Computed values

formula & system & theory & remark & change in C 1s binding energy from that of C bonded to 3 H and N in tetrakis(dimethylamino)zirconium vapour [eV] & ΔE$_{initial}$(C 1s) relative to C bonded to 3 H and N in Zr(NMe₂)₄(g) [eV] & final-state (screening) part of the C 1s shift (relative to C bonded to 3 H and N in gaseous Zr(NMe2)4) [eV] \\
\hline
α-cristobalite SiO2(101) with 4.9 single silanols per nm² & C atom (in C4H14N3Zr; bonded to 3 H and N; one of 4 alike) of the adsorbed product of the step O-Zr(NMe2)3* + NH3 → O-Zr(NH2)(NMe2)2* + HNMe2 (earlier: Zr(NMe2)4 binds at O-H and loses NMe2 as HNMe2), coverage 0.61 per nm² & r2SCAN ΔSCF on r2SCAN+rVV10 geometries & not checked against measurements; the product may have lower forms & -0.21 & 0.34 & -0.55 \\